Calculated properties

At the GGA-PBEsol level, intermetallic YSc$_{4}$Pd$_{5}$ [P4/mmm] shows an enthalpy of formation of -0.88 eV per atom. According to GGA-PBEsol, In$_{3}$Ga$_{2}$Te$_{3}$Se$_{2}$ [I4/mmm] has a unit-cell parameter a of 4.165 Å, a c-axis length of 29.38 Å, a crystal density of 6.675 g/cc, a mean nearest-neighbor separation of 2.867 Å and a minimum nearest-neighbour distance of 2.776 Å. According to r²SCAN, indium at the aluminum position in β-Mn-type Mo$_{3}$Al$_{2}$C (substituted fraction x = 1/8) has a unit-cell parameter a of 6.890 Å, an average of the 12 shortest interatomic distances from the doping site of 2.883 Å and a ΔV$_{atom}$/V$_{atom}$ of 1.623 %. At the r2SCAN0 level, iron at the tellurium position (site 1 of 5) in Ga$_{7}$Te$_{10}$ (gallium telluride) [R32] (substituted fraction x = 1/20) shows a net spin magnetization integrated over the cell of 2 μ_B and a maximum local spin moment of 3.009 μ_B. According to r²SCAN, tin at the antimony position (6-fold site) in CaV$_{3}$Sb$_{4}$ (calcium vanadium antimonide) [Fmmm] (substituted fraction x = 1/16) has a unit-cell parameter a of 5.590 Å, a lattice parameter b of 9.741 Å, a c-axis length of 24.20 Å, an average of the 6 shortest interatomic distances from the doping site of 2.769 Å and a ΔV$_{atom}$/V$_{atom}$ of -0.041 %. At the r2SCAN+rVV10 level, a neutral oxygen monovacancy (next to 1 Ge and 2 Zr) in Zr$_{2}$TiGeO$_{8}$ [C2/m] (36-atom supercell, referenced to the pure elements) shows a formation energy E$_{f}$ of 4.67 eV. At the r2SCAN+SOC level, a neutral scandium monovacancy (14-fold site) in Sc$_{3}$Se (scandium selenide) [P1] (Sc-rich environment, 32 atoms per supercell) (remark: doubtful: it includes the strain energy of another functional's geometry) shows a formation energy E$_{f}$ of 1.99 eV. At the r²SCAN level, ScTi3Co4Ni4 [Cm] (remark: doubtful: the cells may be in different spin or electronic states, so their differences needn't come from the stated change) shows an alloy formation enthalpy from the R3m parent compounds ScTi$_{3}$Co$_{8}$ and ScTi$_{3}$Ni$_{8}$ of -32.02 meV atom⁻¹. At the HSE12 level, a (001)-oriented intermetallic AgZn$_{4}$ surface [I4/mmm] (9.6-Å-thick slab) (remark: doubtful: it includes the strain energy of another functional's geometry) shows a surface energy per unit area of 1.08 J/m2. At the r2SCAN+SOC level, the (001) surface of La3NPSb [P21/m] (9.2 Å film) shows an ionisation energy of 2.87 eV. According to PET-OMat-S (machine-learned potential), MgCdZnTe$_{3}$ (magnesium cadmium zinc telluride) [Cm] has an enthalpy of formation of -0.60 eV per atom. According to HSE, triclinic SnAg2BeTeS3 [P1] has a crystal density of 5.049 g/cc, a mean nearest-neighbor separation of 2.307 Å, a unit-cell parameter a of 5.798 Å, a lattice parameter b of 6.031 Å, a c-axis length of 6.653 Å and a ⟨d$_{NN}$⟩ for S of 2.108 Å. At the GGA-PBEsol level, a (010)-oriented MgHg$_{2}$SSe$_{2}$ surface [Cmc2$_{1}$] (3.6-Å-thick slab) shows an electron affinity (EA) of 4.04 eV. At the GGA-PBEsol level, a neutral bismuth monovacancy (site 3 of 3) in Ba$_{5}$Bi$_{3}$O (barium bismuth oxide) [Fmmm] (36-atom supercell, referenced to the pure elements) shows a formation energy E$_{f}$ of 1.69 eV. According to rVV10, a sheet of NbOBr2 [C2] (2 layers) has a theoretical energy gap of 0.82 eV. At the GGA-PBEsol level, Mn substituting for Cr in TaCrGa [C2/m] (1 in 12) shows an average DOS within approximately ±0.4 eV of the Fermi level of 0.770 states/eV per atom.